First-principles data

formula  symmetry  case  theory  remark  result
gaseous hafnium tetrafluoride (HfF4)  -  Hf atom (bonded to 4 F), isolated molecule  r2SCAN ΔSCF on r2SCAN+rVV10 geometries  its lab check passed, but lacked some of these elements; less sure for a transition metal in a compound  Hf 4f7/2 binding energy shift relative to Hf bonded to 4 Cl in gas-phase HfCl₄ 0.94 eV; initial-state contribution to the hafnium 4f7/2 chemical shift from hafnium with 4 bonded chlorine neighbours in HfCl₄ vapour -0.47 eV; Hf 4f7/2 final-state shift (screening part only) vs. Hf bonded to 4 Cl in HfCl₄(g) 1.41 eV
SiO₂ on polar GaN surfaces  -  Si atom (bonded to 4 O at 1.61 to 1.64 Å; 6.1 Å into the amorphous SiO2 from the interface at the N face (000-1) of GaN) (the lower in binding energy of 2 such) in a stack  r2SCAN ΔSCF on HSE06 geometries  atoms' shifts narrowly missed their lab check; one small model of the interface; the frozen core made Si's shifts 12% too large in test molecules  Si 2p BE shift (reference: mean peak position inside the amorphous SiO₂ film) 0.03 eV
amorphous Ga-Zn oxide (Ga:Zn = 1:2)  -  O atom (bonded to 1 Ga and 2 Zn; 3.15 Å from the defect) at an O vacancy holding one H (charge -1; as H on metal; the missing O was bonded to 1 Ga and 3 Zn; nearest metals Zn at 1.5 Å, Zn at 1.6 Å, Zn at 1.8 Å, Zn at 2.0 Å and Zn at 3.3 Å)  LAK on r2SCAN geometries  such values missed their lab check; a learned potential made the glass; metals trap two of the electrons, and in HSE06 such forms are almost never as stable as charge +1; the sign means little, as η is near 1  electric quadrupole coupling constant C_Q of the O-17 nucleus -4.02 MHz
aqueous cleavage of the Sn-O bond of Sn(OH)3-OGa(OH)2(H2O) (a cluster model of an oxide of In, Ga, Zn or Sn, such as IGZO or ITO) by H3PO4  -  1 M etchant, 3 more waters treated explicitly, bond from the metal to the incoming group forms first  ωB97M-V/C-PCM//B3LYP-D4  this method missed its lab check; in ωB97M-V/SMD it lies below a neighboring minimum, so is no barrier from that side; includes the metal's uptake of water; the metal may hold too few waters; forms with a further bridge, which can be much lower, were left out  fourth transition-state free energy with respect to infinitely separated reactants (tin–oxygen bond cleavage, 25 °C) -38.5 kJ/mol
CoAl (cobalt aluminide)  Pm-3m  random distribution of cobalt vacancies, 6.1 defects per 100 lattice sites, i.e. 12% of the Co sublattice  GGA-PBEsol  -  DOS at E_F 0.36 states/(eV atom)
P21/c HfO₂ with 12.5% of the cations replaced by Sc and 12.5% by Ta  -  cell and ions relaxed to zero stress, single Hf₂₄Sc₄Ta₄O₆₄ SQS cell  HSE  not checked against measurements  theoretical band-gap energy (counting any defect levels) 5.03 eV
reaction of MoO₂F₂ with N₂H₄ to form MoO₂(NH₂NH)F and HF in the gas phase  -  -  transition-state theory with Eckart tunneling on PBE0-D3(BJ)//ωB97X-D3(BJ)  the same calculation in ωB97M-V missed its lab check on rates  decadic logarithm of the reaction rate constant in cm³ per molecule per second at 100 °C in the high-pressure limit -15.6; decadic logarithm of the reaction rate constant in cm³ per molecule per second at 200 °C in the high-pressure limit -15.4; decadic logarithm of the reaction rate constant in cm³ per molecule per second at 300 °C in the high-pressure limit -15.2; decadic logarithm of the reaction rate constant in cm³ per molecule per second at 400 °C in the high-pressure limit -15.0
one Sb atom on free-standing monolayer 1H-WS2 with O in place of one S of the upper face  -  where it lands from above  r2SCAN+rVV10  this method missed its lab check  height relative to the layer mid-plane (negative below) 4.16 angstrom
α-alumina  -  niobium-for-aluminum substitution (NbAl), defect charge +2, conc. 1E20 cm-3, w/o free-carrier scattering, directional avg.  r2SCAN + T-matrix and Boltzmann transport  this method missed its lab check on dopants that give free carriers; may not be converged in the phonon mesh  κ_lat at room temperature with the defects modeled as pure mass disorder 31.9 W/mK
gas-phase dissociative ionization e⁻ + LaCl2(NEtMe) → LaCl2⁺ + NEtMe + 2 e⁻  -  -  r2SCAN-D4//ωB97X-D3(BJ)  not checked against measurements  thermochemical threshold at 0 K 9.47 eV
amorphous TiO2  -  one He atom, at one cell's bottleneck, centred 1.77 Å from the nearest atom of the undisturbed glass, closest contact He to O 2.03 Å  r2SCAN on r2SCAN+rVV10 geometries  not checked against measurements; a learned potential made the glass; what the saddle joins is unconfirmed; the barrier is only a lower bound for its path  E_TS − E_gas for permeation (TS: highest point of the easiest path through the glass, gas: free-gas reference state) 1.33 eV; diffusion energy barrier ΔE_diff (top of the easiest pathway through the glass, with the lowest-energy site as zero) 1.14 eV
an adlayer of C6H6 on N/Ti-terminated TiN(100)  -  1.34 nm² cell  rev-vdW-DF2  -  Φ(θ = 0.7 nm⁻²) 2.97 eV; average net Bader charge on each adsorbate at 0.7 nm^-2 -0.05 e; Φ(θ = 1.5 nm⁻²) 2.88 eV; average net Bader charge on each adsorbate at 1.5 nm^-2 -0.07 e; Φ(θ = 2.2 nm⁻²) 2.87 eV; average net Bader charge on each adsorbate at 2.2 nm^-2 -0.08 e